First-principles data

| Compound | Space group | Case | Functional | Remark | Cleavage energy [J/m2] |
|---|---|---|---|---|---|
| CTe2Ti2 | I4/mmm, #139 | free-standing 2D crystal, 3 layers | rVV10 | - | 0.47 |
| ordered InSe0.5S0.5 | P63mc, #186 | free-standing 2D crystal, 3 layers | PET-OMat-S+D3(BJ) (machine-learned potential) | - | 0.32 |
| lanthanum oxyiodide | P4/nmm, #129 | free-standing 2D crystal, 2 layers | PBE+D3(BJ) | - | 0.33 |
| AuH4Li3O4 | Cm, #8 | free-standing 2D crystal, 1 layer | PBE+D3(BJ) | - | 1.15 |
| Ge2S5SbSc | P3m1, #156 | free-standing 2D crystal, 2 layers | rev-vdW-DF2 | - | 0.44 |
| boron nitride | P-6m2, #187 | free-standing 2D crystal, 1 layer | LDA | - | 0.16 |
| MoCrO5S | Pm | sheet, 2 layers | PBE+D3(BJ) | doubtful | 0.31 |
| SnGeBi4Te8 | Cm | sheet, 1 layer | SevenNet-l3i5+D3(BJ) (machine-learned potential) | - | 0.48 |
| ReS3TeW | P21/m, #11 | free-standing 2D crystal, 1 layer | rVV10 | - | 0.46 |
| Bi2InS6Sb | Cm, #8 | free-standing 2D crystal, 2 layers | PBE+D3 | - | 0.38 |
| 2H-tantalum(IV) sulfide | P63/mmc, #194 | free-standing 2D crystal, 4 layers | PBE+D3(BJ) | - | 0.56 |
| InGaSeTe | P3m1 | sheet, 1 layer | LDA | - | 0.29 |
| aluminium chloride | C2/m, #12 | free-standing 2D crystal, 3 layers | PBE+D3(BJ) | - | 0.19 |
| 1T-titanium diselenide | - | free-standing 2D crystal, 5 layers | PBE+D3(BJ) | - | 0.63 |
| NbSTe | R3m, #160 | free-standing 2D crystal, 1 layer | PBE+D3(BJ) | - | 0.62 |
| NbS4Sn | P2/m, #10 | free-standing 2D crystal, 2 layers | r2SCAN+D3(BJ) | - | 0.37 |